DFT results

RuFeP2 (Pmc21), Mn substituting for Fe, 1 in 8; r2SCAN meta-GGA; density of states within about 0.4 eV of the Fermi level 0.347 states/eV per atom; spin polarisation near the Fermi level -19.07 %; net spin moment of the cell 2.055 μB; largest spin moment on one atom 0.710 μB
InBi (indium monobismuthide) (No. 59), (010) facet, film thickness 8.5 Å; PET-OMat-S (machine-learned potential); surface energy 0.27 J/m2
BaIr (No. 166); r2SCAN meta-GGA; volume 37.0 Å³/atom
BaAl2O4 (barium monoaluminate) (No. 11); DD-r2SCANH; computed band gap 6.26 eV; vs experiment: BaAl2O4 (P63): band gap = 5.8 eV (approximate)
ilmenite-type MgGeO3 (R-3), (10-11) surface, 12.3 Å film; SCAN; ionization energy 6.25 eV
Ni2InO4 (I41/amd), Mg substituting for Ni, 1 in 8; HSE06 hybrid DFT (remark: doubtful: the cell isn't fully relaxed); substitution energy -3.81 eV
RbKBi2O4 (No. 5); SevenNet-0 (machine-learned potential) (remark: without LO-TO splitting); highest zone-center phonon frequency 527 cm-1
Heusler TaCo2Ga(110), film thickness 8.3 Å; GGA-PBEsol; mean distance to the nearest neighbour 2.454 Å; distance between the film's outermost nuclei 6.475 Å; shortest distance between two atoms 2.396 Å
TiAu3Zn2 (P4/mmm), (110) surface, 10.8 Å film; GGA-PBEsol; density of states within about 0.2 eV of the Fermi level 0.589 states/eV per atom; largest spin moment on one atom 0.878 μB
WCr4Al (No. 216), W_{Cr}⁰, supercell size: 24 atoms; SCAN+rVV10; density of states within about 0.4 eV of the Fermi level 0.581 states/eV per atom
Pt4Ni3Al2 (No. 12), V_{Ni}⁰ (next to 4 Al and 8 Pt), supercell size: 36 atoms; GGA-PBEsol; density of states within about 0.4 eV of the Fermi level 0.934 states/eV per atom; spin polarisation near the Fermi level -1.47 %; net spin moment of the cell 0.301 μB; largest spin moment on one atom 0.080 μB
Ca4Cu3Al (No. 25), Pt_{Cu} (site 1 of 3), sublattice concentration 1/12; HSE06 hybrid DFT; density of states within about 0.4 eV of the Fermi level 0.525 states/eV per atom